{"compound": "CsYZnTe3", "space_group": "Cmcm", "system": "gap: own, wavelength: 2000, thickness: 500", "method": "r²SCAN+rVV10 with independent particles and r²SCAN+rVV10's gap, at 2000 nm", "n at 2000 nm": 2.63, "birefringence (λ = 2000 nm)": 0.191}